Simulation summary

Compound, Space group, Method, Remark, Formation energy per atom [eV per atom]
titanium nickel platinum silicide (Ti4Ni3PtSi4), "P-43m, no. 215", DFT (PBEsol), doubtful: it includes the strain energy of another functional's geometry, -0.84